formula  symmetry  system  functional  electron affinity χ [eV]
ordered SnS$_{0.5}$Se$_{0.5}$  R$\bar{3}$m, #166  (11$\bar{2}$0) slab, d$_{slab}$ = 8.4 Å  GGA-PBE  3.68